Simulation summary

Formula	Space group	Case	Theory	Remark	Result
cubic Al3Sc intermetallic	Pm-3m	L12 structure, in tension along [210], other stresses relaxed	DFT-r2SCAN	-	lowest phonon frequency (over a small supercell's wavevectors without the translations, negative if imaginary, at 15% tensile strain) 0.43 THz
reaction iPr-dad* → 2 CH3CH(CH3)NCH* on Al-terminated NiAl(100)	-	iPr-dad: 1,4-diisopropyl-1,4-diazabutadiene	harmonic transition-state theory on RPBE//rev-vdW-DF2	-	log10 of the forward rate constant in s⁻¹ (200 °C) 5.9; log10 of the forward rate constant in s⁻¹ (300 °C) 7.2; log10 of the forward rate constant in s⁻¹ (400 °C) 8.1; log10 of the backward rate constant in s⁻¹ (300 °C, per site at unit coverages) -2.6; log10 of the reaction probability per collision from the gas (300 °C) 0.0
Ga2O3 in the amorphous state	-	reaction Ga-O + HCl → Ga-Cl + H-O of one molecule with one Ga-O bond, at one 2.03 Å bond picked for a low transition state, with the attacked Ga bonded to 5 O, and the leaving O to 4 Ga at angles of 92°, 94° and 138° to the bond, in the product	r2SCAN+rVV10	a learned potential made the glass; other bonds change too; the molecule splits at another bond first	Bader charge of the attacked Ga 1.92 e; Bader charge of the leaving O -1.32 e; Bader charge of the molecule's Cl -0.63 e; Bader charge of the transferred H 0.62 e
rutile SnO2	-	bismuth-for-tin substitution (Bi_Sn), in its lowest form at each charge	DFT-HSE06	the supercell may bias an open shell's anisotropy; not checked against measurements	transition level above the valence band top at a hydrostatic volume change of -1.5% (0/-1) 2.679 eV; transition level above the valence band top at a hydrostatic volume change of +1.5% (0/-1) 2.431 eV; transition level above the valence band top at -2% biaxial strain in the (001) plane (0/-1) 2.756 eV; transition level above the valence band top at +2% biaxial strain in the (001) plane (0/-1) 2.395 eV; transition level above the valence band top at -1% strain under uniaxial stress along [100] (0/-1) 2.572 eV; transition level above the valence band top at +1% strain under uniaxial stress along [100] (0/-1) 2.536 eV